Calculated properties

r²SCAN on HSE06 geometries predicts that Ga on As's site next to Si on As's site in zinc-blende GaAs (space group F-43m) (charge +1, spin 1, about Cs symmetry, nucleus: As with 4 Ga at 2.45 to 2.48 Å, 3.88 Å from the atom with the most spin, mean of 2 alike) (remark: the ground state is unsure; the isotropic part lacks core polarization; in a test radical the isotropic part was over 25% off the all-electron value) has an isotropic hyperfine coupling to arsenic-75 of 15.8 MHz and a ⁷⁵As dipolar hyperfine coupling A_dip (A∥ = A_iso + 2A_dip) of 7.50 MHz.